Computed values

Task: estimate the r²SCAN-L result for Au3CuBa2P8 in C2 (remark: doubtful: it includes the strain energy of another functional's geometry).
Answer: energy relative to the composition-weighted average of BaAu2P4 and BaCu2P4 in their Fddd forms 1.171 meV/atom